DFT results

wurtzite gallium mononitride, point defect Sb_Ga, net spin 0 μB at charge +2 and 1 μB at charge +1; r2SCAN; mass-weighted displacement ΔQ between charge states +2 and +1 1.11 amu^½ Å; largest shift in atomic position between the relaxed +2 and +1 charge states 0.14 Å
monoclinic hafnium(IV) oxide, point defect Li_Hf, net spin 3 μB at charge +2 and 2 μB at charge +1; HISS (remark: the same atoms are lower as another defect; the spin is unsure); mass-weighted displacement ΔQ between charge states +2 and +1 3.55 amu^½ Å; largest shift in atomic position between the relaxed +2 and +1 charge states 0.16 Å
InGaZnO₄ (indium gallium zinc oxide) (P2/m, No. 10), Va_O-Hᵢ complex, with its cations ordered, on the O site with 1 Ga + 3 In neighbours at a mean 2.15 Å, net spin 0 μB at charge +3 and 1 μB at charge +2, in a metastable form at charge +2; HISS (remark: one charge is never the lowest (negative U); the pair isn't bound at some charges; an unsure charge correction); mass-weighted displacement ΔQ between charge states +3 and +2 3.83 amu^½ Å; largest shift in atomic position between the relaxed +3 and +2 charge states 0.20 Å
quartz (silicon(IV) oxide) (P3₂21, No. 154), point defect C_O, net spin 2 μB at charge 0 and 1 μB at charge -1; HSE06; mass-weighted displacement ΔQ between charge states 0 and -1 2.21 amu^½ Å; largest shift in atomic position between the relaxed 0 and -1 charge states 0.32 Å
β-trisilicon tetranitride, point defect Rh_Si, net spin 1 μB at charge 0 and 2 μB at charge -1; DD-r2SCAN; mass-weighted displacement ΔQ between charge states 0 and -1 1.56 amu^½ Å; largest shift in atomic position between the relaxed 0 and -1 charge states 0.16 Å
β-carborundum, point defect Va_Si, net spin 0 μB at charge 0 and 1 μB at charge -1, in a metastable form at charge -1; HISS (remark: the spin is unsure; may be a broken-symmetry spin state); mass-weighted displacement ΔQ between charge states 0 and -1 0.90 amu^½ Å; largest shift in atomic position between the relaxed 0 and -1 charge states 0.13 Å
zinc-blende Si₀.₅Ge₀.₅, point defect Pt_Si, an ordered alloy, net spin 2 μB at charge 0 and 1 μB at charge -1; HISS (remark: the same atoms are lower as another defect; the spin is unsure); mass-weighted displacement ΔQ between charge states 0 and -1 3.34 amu^½ Å; largest shift in atomic position between the relaxed 0 and -1 charge states 0.16 Å